optB88-vdW//r2SCAN+rVV10 run on a-HfO₂ slab with 6.7 surface OH per nm², reaction C8H11O3Si* + H* → C8H12O3Si at a full inhibitor layer of trimethoxy(phenyl)silane (bound by SiPh(OMe)3 + H* → SiC8H11O2* + CH4O; 2.5 per nm²), 1.19 nm² cell (remark: r2SCAN+rVV10 missed its lab check on layers' densities and losses; one patch of a glass that a learned potential made) finished: energy of reaction to the adsorbed products = 0.78 eV, E_rxn, separated final state = 2.36 eV, desorption energy E_des of the gas-phase product = 1.58 eV